First-principles data

We ran r2SCAN on CsAgTiF6 (P312) and found that its effective mass of electrons is 27.00 m₀.

We ran r2SCAN on cubic barium lanthanum niobium oxide (Ba2LaNbO6) (Fm-3m) and found that its effective mass of electrons is 0.80 m₀.

We ran r²SCAN+rVV10 on monoclinic Sn2SiS4 (P2_1/c) and found that its effective mass of electrons is 0.52 m₀.

We ran r2SCAN on Ag2MgSiS4 (I-42m) and found that its effective mass of electrons is 0.27 m₀.

We ran r2SCAN on tetragonal CuAs2O4 (P4_2/mbc) and found that its effective mass of electrons is 6.50 m₀.

We ran r2SCAN on Na3Mg2US6 (C2/m) and found that its effective mass of electrons is 7.70 m₀.

We ran r2SCAN on β-PtO2 and found that its effective mass of electrons is 1.90 m₀.

We ran r²SCAN+rVV10 on C24H24B2O6 (P-1) and found that its effective mass of electrons is 5.00 m₀.

We ran r²SCAN+rVV10 on triclinic C4H7NO6P2S2 (P-1) and found that its effective mass of electrons is 5.30 m₀.

We ran r2SCAN on KCu2(SO4)2(OH)·H2O (Cm) and found that its effective mass of electrons is 36.00 m₀.

When SrMg2As2 (P-3m1) is calculated with r²SCAN+rVV10, the effective mass of electrons is 0.39 m₀.

When trigonal thallium chromium plutonium oxide (TlCrPuO6) (P-31c) is calculated with r2SCAN, the effective mass of electrons is 23.00 m₀.

When monoclinic sodium magnesium cobalt oxide (Na3Mg2CoO6) (C2/m) is calculated with r²SCAN+U, the effective mass of electrons is 4.40 m₀.

When orthorhombic SrHgGeSe4 (Ama2) is calculated with r²SCAN+rVV10, the effective mass of electrons is 0.48 m₀.

We ran r²SCAN+rVV10 on monoclinic Sr2GeS4 (P2_1/m) and found that its effective mass of electrons is 0.99 m₀.

We ran r2SCAN on trigonal thallium vanadium oxide (Tl4V2O7) (P-3m1) and found that its effective mass of electrons is 1.80 m₀.